First-principles data

LaRu₃Si₇ (R3̄c, #167) by DFT-r2SCAN => DOS at the Fermi level 0.32 per eV per atom
Ag₇S₂Te₂ (C2/m, #12) by DFT-r2SCAN => DOS at the Fermi level 0.41 per eV per atom
Ru₅ScV₄ (P4/mmm, #123) by DFT-r2SCAN => DOS at the Fermi level 0.91 per eV per atom
VMo2Cr (Fm-3m) by DFT-r2SCAN => DOS at the Fermi level 0.55 per eV per atom